LAK on r2SCAN geometries gives a Zn atom (bonded to 4 O; 3.47 Å from the defect) at an O vacancy (charge +2; the missing O was bonded to 1 In, 1 Ga and 1 Zn; nearest metals Zn at 2.3 Å, Zn at 2.8 Å, Ga at 3.0 Å, Ga at 3.0 Å and In at 3.2 Å) in amorphous InGaZnO4 (cooled at 3 K/ps) (remark: such values missed their lab check; a learned potential made the glass) a quadrupole coupling C_Q of ⁶⁷Zn of 22.4 MHz.